| crystal | system | functional | remark | adsorption energy of the intact molecule, negative when bound [eV] |
|---|---|---|---|---|
| amorphous SiO2 with 4.1 OH per nm² | tris(acetylacetonato)iridium adsorbed on a full inhibitor layer of (dimethylamino)trimethylsilane (bound by SiMe3(NMe2) + H* → SiC3H9* + C2H7N; 2.8 per nm²), less one molecule per cell,, 1.45 nm² cell | r2SCAN+rVV10 | not checked against measurements; one patch of a glass that a learned potential made; the slab has a lower form | -0.80 |
| a-Si3N4 surface bearing 4.3 NH2 groups and 4.3 NH groups per nm² | MoCl5 adsorbed on a full inhibitor layer of HCOOH (bound by HCOOH + NH2* → CHO2* + NH3; 4.3 per nm²), less one molecule per cell,, slab cell with a surface area of 1.16 nm² | rev-vdW-DF2//r2SCAN+rVV10 | not checked against measurements; one patch of a glass that a learned potential made; the slab has a lower form | -1.12 |
| clean (0001) facet of Ru | bis(acetylacetonato)dicarbonylruthenium adsorbed on a full inhibitor layer of aniline (bound by aniline → C6H6N* + ½ H2; 1.9 per nm²), less one molecule per cell,, slab cell with a surface area of 1.57 nm² | optB88-vdW//r2SCAN+rVV10 | not checked against measurements | -2.62 |
| clean (110) facet of W | bis(ethylcyclopentadienyl)ruthenium adsorbed on a full inhibitor layer of acetylacetone (enol) (bound by Hacac → C5H7O2* + ½ H2; 2.7 per nm²), slab cell with a surface area of 1.48 nm² | rev-vdW-DF2//r2SCAN+rVV10 | not checked against measurements | -0.67 |
| clean TiN (100) facet | MoOF4 adsorbed on a full inhibitor layer of acetylacetone (enol) (bound by Hacac → C5H7O2* + ½ H2; 3.4 per nm²), slab cell with a surface area of 1.78 nm² | r2SCAN+rVV10 | not checked against measurements; its electronic state is in doubt; the adsorbed precursor is ionized, so this holds only at about one per cell | -1.86 |
| amorphous HfO2 with 6.7×10¹⁴ OH/cm² | HfCl4 adsorbed on a full inhibitor layer of iodoethane (bound by EtI → C2H5* + I*; 1.7 per nm²), less one molecule per cell,, slab cell with a surface area of 1.19 nm² | optB88-vdW//r2SCAN+rVV10 | not checked against measurements; includes a rearrangement of the surface; one patch of a glass that a learned potential made | -2.33 |